{"compound": "PdIn", "space_group": "R-3m, rhombohedral", "system": "cadmium at the indium position (Cd_In), 1 of 16 replaced", "method": "PBEsol", "remark": "doubtful", "density of states within about 0.4 eV of the Fermi level [states/eV per atom]": 0.358}
{"compound": "beta-HgS", "system": "neutral mercury-site vacancy (V_Hg), 32-atom simulation cell", "method": "r2SCAN+D3(BJ)", "net spin moment of the cell [μB]": 0.002, "largest spin moment on one atom [μB]": 0.000}